Crystal; Case; Theory; Remark; Energy difference from the polar Pca2_1 film, E − E_film(Pca2_1) [meV per formula unit]
HfO₂ in the tetragonal P42/nmc structure with Gd replacing 6.25% of the cations, charge-balanced by vacancies on 1.56% of the O sites; clamped to the polar phase's (001) plane at +3% biaxial strain, in its own lowest orientation, one quasi-random Hf30Gd2O63 cell; HSE06 on r2SCAN+rVV10 geometries; "the same calculation in r2SCAN+rVV10 missed its lab check; the tetragonal cell is distorted, and is tetragonal only on average"; -17.7
Hf₀.₅Zr₀.₅O₂ + 12.5 at.% Gd (cation basis), orthorhombic Pbca, antipolar, with 3.12% of O sites empty to balance the dopant charge; clamped to the polar phase's (111) plane at +2% biaxial strain, in its own lowest orientation, one quasi-random Hf14Zr14Gd4O62 cell; HSE06 on r2SCAN+rVV10 geometries; "not checked against measurements; the polar phase is strongly distorted"; -5.9
antipolar orthorhombic (Pbca) HfO2 with La on 6.25% of the cation sites and compensating vacancies on 1.56% of the O sites; clamped to the polar phase's (001) plane at -1% biaxial strain, in its own lowest orientation, one quasi-random Hf30La2O63 cell; LDA; not checked against measurements; -15.4
antipolar orthorhombic (Pbca) Hf0.5Zr0.5O2; clamped to the polar phase's (101) plane at -3% biaxial strain, in its own lowest orientation, one quasi-random Hf16Zr16O64 cell; PBEsol; not checked against measurements; -28.2